Simulation summary

| Crystal | Symmetry | Case | Functional | Remark | Result |
|---|---|---|---|---|---|
| BaSrZrSnO6 | F-43m | -1.5% uniaxial strain along [001] | PET-OMat-S (machine-learned potential) | - | strain energy per atom 2.508 meV/atom; tension-positive uniaxial stress -3.771 GPa |
| monoclinic WMoGeSi3 | Pm, #6 | +2% biaxial strain in the (001) plane | PET-MAD-S 1.6 (machine-learned potential) | - | strain energy per atom 14.63 meV/atom; direction-averaged in-plane stress σip (positive for tension) 8.312 GPa |
| monoclinic HfWO5 | Pm, #6 | +3% biaxial strain in the (100) plane | DFT-PBE | doubtful | strain energy per atom 15.10 meV/atom |
| TaW7 | C2/m | -0.75% biaxial strain in the (001) plane | PET-MAD-S 1.6 (machine-learned potential) | - | strain energy per atom 2.175 meV/atom; direction-averaged in-plane stress σip (positive for tension) -2.963 GPa |
| monoclinic Ga4As3P | Cm, #8 | -3% biaxial strain in the (001) plane, other dimensions held | GFN1-xTB (tight binding) | - | strain energy per atom 19.38 meV/atom; direction-averaged in-plane stress σip (positive for tension) -4.793 GPa |
| SiGe7 | Pmm2 | +2% biaxial strain in the (100) plane | Tersoff (force field) | - | strain energy per atom 9.560 meV/atom; direction-averaged in-plane stress σip (positive for tension) 3.319 GPa |
| SnCdSSe | - | sheet, +1.6% biaxial strain in its plane | DFT (LDA) | - | strain energy per atom 1.874 meV/atom; average in-plane stress (tensile positive) 0.430 N/m |
| monoclinic Pb6OTe5 | C2/m, #12 | +2.4% biaxial strain in the (001) plane | DFT-PBE | - | strain energy per atom 4.211 meV/atom; direction-averaged in-plane stress σip (positive for tension) 0.785 GPa |
| monoclinic Mg2Cd3SeTe4 | Cm, #8 | +1.5% uniaxial strain along [010] | PET-OMat-S (machine-learned potential) | - | strain energy per atom 0.875 meV/atom; tension-positive uniaxial stress 0.564 GPa |
| monoclinic GeSi3O8 | C2/m, #12 | +1% biaxial strain in the (010) plane | rigid-ion Morse (force field) | - | strain energy per atom 2.134 meV/atom; direction-averaged in-plane stress σip (positive for tension) 3.850 GPa |
| PtCo7Ge7Si | Cm | -3% biaxial strain in the (010) plane | PET-OMat-S (machine-learned potential) | - | strain energy per atom 9.566 meV/atom; direction-averaged in-plane stress σip (positive for tension) -3.328 GPa |
| ScInN2 | P3m1 | +1.5% biaxial strain in the (0001) plane | PET-OMat-S+D3(BJ) (machine-learned potential) | - | strain energy per atom 3.849 meV/atom; direction-averaged in-plane stress σip (positive for tension) 2.608 GPa |
| orthorhombic InAlN2 | Pmn21, #31 | +3% biaxial strain in the (001) plane, other dimensions held | PET-MAD-S 1.6 (machine-learned potential) | - | strain energy per atom 28.99 meV/atom; direction-averaged in-plane stress σip (positive for tension) 11.36 GPa |
| W2Se3Te | - | 2D slab, +3% uniaxial strain in its plane, at right angles to a shortest lattice vector, other dimensions held | DFT-PBEsol | - | strain energy per atom 9.652 meV/atom; in-plane uniaxial stress (+ tensile, − compressive) 3.242 N/m |
| tetragonal MgZnO2 | P4/mmm, #123 | +3% biaxial strain in the (001) plane, other dimensions held | DFT-PBE | - | strain energy per atom 17.26 meV/atom; direction-averaged in-plane stress σip (positive for tension) 8.841 GPa |
| β-TaNO | P21/c, #14 | -4.5% biaxial strain in the (001) plane, other dimensions held | PET-MAD-S 1.6 (machine-learned potential) | - | strain energy per atom 103.0 meV/atom; direction-averaged in-plane stress σip (positive for tension) -37.49 GPa |
| hexagonal Cu2InAlO4 | P-6m2, #187 | +1% uniaxial strain along [0001] | DFT-PBEsol | - | strain energy per atom 1.281 meV/atom; tension-positive uniaxial stress 3.641 GPa |
| LuLaTe6 | - | 2D slab, +2.4% biaxial strain in its plane | PET-OMAD-S (machine-learned potential) | - | strain energy per atom 13.35 meV/atom; average in-plane stress (tensile positive) 3.537 N/m |
| cubic Fe4Co3Pd | Im-3m, #229 | +1.5% uniaxial strain along [111] | EAM (force field) | - | strain energy per atom 2.266 meV/atom; tension-positive uniaxial stress 3.981 GPa |
| monoclinic Ga5AlP4As2 | Cm, #8 | -1.5% biaxial strain in the (100) plane | DFT-PBEsol | - | strain energy per atom 4.130 meV/atom; direction-averaged in-plane stress σip (positive for tension) -2.051 GPa |
| orthorhombic dialuminium titanium pentaoxide | Cmc21, #36 | +1% uniaxial strain along [010] | PET-MAD-S 1.6 (machine-learned potential) | - | strain energy per atom 0.937 meV/atom; tension-positive uniaxial stress 2.885 GPa |
| Pb2HfTiO6 | R3m | +1.5% biaxial strain in the (11-20) plane | PET-OMat-S (machine-learned potential) | - | strain energy per atom 3.633 meV/atom; direction-averaged in-plane stress σip (positive for tension) 2.765 GPa |
| orthorhombic CdHgMg2Se4 | Pmm2, #25 | +3% shear strain between [010] and [100] | DFT-PBE | - | strain energy per atom 0.728 meV/atom; shear stress 0.273 GPa |
| trigonal SrBa2F6 | P-3m1, #164 | +3.38% shear strain between [0001] and [11-20] | optB88-vdW | doubtful: it includes the strain energy of another functional's geometry | strain energy per atom 1.929 meV/atom |
| hexagonal Zr2Mo2C3Si | P63mc, #186 | -0.75% uniaxial strain along [1-100] | PET-MAD-S 1.6 (machine-learned potential) | - | strain energy per atom 0.536 meV/atom; tension-positive uniaxial stress -1.808 GPa |
| NiZnSb | F-43m | +1% uniaxial strain along [111] | PET-MAD-S 1.6 (machine-learned potential) | - | strain energy per atom 0.650 meV/atom; tension-positive uniaxial stress 1.276 GPa |
| trigonal InAlPSb | P3m1, #156 | +2.25% biaxial strain in the (11-20) plane | PET-OMAD-S (machine-learned potential) | - | strain energy per atom 8.989 meV/atom; direction-averaged in-plane stress σip (positive for tension) 2.352 GPa |
| tetragonal Sr2TiSnO6 | P4/mmm, #123 | +3.38% shear strain between [001] and [100] | TPSS | - | strain energy per atom 4.401 meV/atom; shear stress 3.225 GPa |
| Mn3CuAs2 | P4mm | +3.6% uniaxial strain along [110], other dimensions held | PET-OMat-S (machine-learned potential) | - | strain energy per atom 9.887 meV/atom; tension-positive uniaxial stress 5.937 GPa |
| rhombohedral Sc3GaO6 | R3, #146 | +2.4% uniaxial strain along [1-100] | MACE-MPA-0 (machine-learned potential) | - | strain energy per atom 4.022 meV/atom; tension-positive uniaxial stress 4.634 GPa |
| trigonal Fe8PtNi3 | P-3m1, #164 | +1.5% uniaxial strain along [0001], other dimensions held | MACE-MPA-0 (machine-learned potential) | - | strain energy per atom 2.300 meV/atom; tension-positive uniaxial stress 3.953 GPa |
| zirconium disulphide | - | 2D slab, +1.5% biaxial strain in its plane | DFT-PBEsol | - | strain energy per atom 5.697 meV/atom; average in-plane stress (tensile positive) 1.717 N/m |